Computed values

m-HfO2, (010) surface, 5.1 Å slab by GGA-PBEsol => electron affinity (EA) 1.68 eV [experiment: HfO2 (phase not stated): electron affinity = 2.5 eV]
KLiZnS2 (I-4m2, tetragonal), (100) surface, 3.9 Å slab by PBEsol+D3(BJ) => electron affinity (EA) 2.16 eV
Sb2SeTe2 (R3m, rhombohedral), 2D sheet, layer count 2 by LDA (remark: doubtful) => electron affinity (EA) 5.08 eV
CrSBr, 2D sheet by GGA-PBEsol => electron affinity (EA) 5.25 eV
Na3HF2 (C2/m, monoclinic), (100) surface, 10.0 Å slab by GGA-PBEsol => electron affinity (EA) 0.90 eV
Hf2ZrSe6 (C2/m), sheet, 3 layers by r²SCAN+D3(BJ)-ATM => electron affinity (EA) 5.16 eV
WS2, 2D sheet by HSE06@PBE => electron affinity (EA) 3.36 eV
Si3H, 2D sheet, outermost H replaced by Cl by TPSS => electron affinity (EA) 4.76 eV
Ga2AlAs3 (Imm2), (010) surface, 6.1 Å film by PW91 => electron affinity (EA) 4.78 eV
4H-SiC, (10-10) surface, H-passivated thin film, t = 10.7 Å by HSE06 => electron affinity (EA) 2.06 eV
Sr2H3I (P-3m1, trigonal), (11-20) surface, 10.6 Å slab by GGA-PBE => electron affinity (EA) 1.27 eV
Si2GeSn (Pmma, orthorhombic), (100) surface, H-passivated thin film, t = 6.0 Å by GGA-PBE => electron affinity (EA) 3.69 eV
GeTi2O6 (C2, monoclinic), (001) surface, 5.9 Å slab by GGA-PBE => electron affinity (EA) 3.59 eV
wolframite-type MnMoO4, (001) surface, 9.9 Å slab by GGA-PBE (remark: not the ground state) => electron affinity (EA) 4.77 eV
HfSnO4 (Cmmm, orthorhombic), (010) surface, 6.8 Å slab by GGA-PBE => electron affinity (EA) 5.05 eV
HfC (P63mc, hexagonal), (10-10) surface, 9.8 Å slab by HSE06 (remark: doubtful: the step to a band edge, which was taken from another method's bands, may not hold here) => electron affinity (EA) 3.30 eV
InB2P3 (Imm2, orthorhombic), (100) surface, 3.4 Å slab by LDA => electron affinity (EA) 4.01 eV
CdZnSe2 (P3m1, trigonal), (11-20) surface, 6.3 Å slab by GGA-PBE => electron affinity (EA) 3.97 eV
rhombohedral GeTe, (11-20) surface, 12.7 Å slab by r²SCAN => electron affinity (EA) 4.09 eV [experiment: GeTe (R3m): electron affinity = 4.2 eV (2e+20 carriers per cm³, from Al-Al2O3-GeTe junction, tunnelling)]
HfTiO4 (I41md, tetragonal), (110) surface, 7.1 Å slab by PW91 => electron affinity (EA) 5.23 eV
WSSe (Cm, monoclinic), 2D sheet, layer count 3 by LDA (remark: doubtful) => electron affinity (EA) 3.66 eV
Mg3SeTe2 (P63mc), (10-10) surface, 11.7 Å film by GGA-PBE => electron affinity (EA) 3.53 eV
ScNbP2Br2 (Pm, monoclinic), 2D sheet, 1 monolayer by PBE+D3(BJ) (remark: doubtful) => electron affinity (EA) 4.68 eV
W6PS5Se6, 2D sheet, dopant pair: middle by GGA-PBE (remark: doubtful) => electron affinity (EA) 4.98 eV
InScN2 (Pna21, orthorhombic), (010) surface, 7.0 Å slab by GGA-PBEsol => electron affinity (EA) 2.91 eV
ScZnInO4 (R3m, rhombohedral), (11-20) surface, 3.4 Å slab by GGA-PBE => electron affinity (EA) 3.67 eV
ZnZrO3 (R3c, rhombohedral), (11-20) surface, 7.9 Å slab by GGA-PBEsol => electron affinity (EA) 3.30 eV
Sb2TeS2, 2D sheet by LDA => electron affinity (EA) 4.69 eV
Ge, (001) surface, H-passivated thin film, t = 14.4 Å by HSE06 => electron affinity (EA) 3.65 eV
MgSn4GeO6, sheet by GGA-PBEsol (remark: doubtful) => electron affinity (EA) 2.88 eV
MgSiO3 (C2/m), (100) surface, 15.5 Å film by GGA-PBEsol => electron affinity (EA) 3.29 eV
paraguanajuatite (Bi2Se3), 2D sheet, layer count 2 by r²SCAN+D3(BJ) => electron affinity (EA) 5.01 eV